DFT results

At the DFT-r2SCAN level, interstitial O in CuAl2 [I4/mcm] (θ phase structure, 96-site supercell) (remark: not checked against measurements) shows a site preference energy (by which it's more stable than O off-centre on a vacant Al site, in the Al-rich limit) of 1.06 eV and a site preference energy (by which it's more stable than O off-centre on a vacant Cu site, in the Al-rich limit) of 0.55 eV.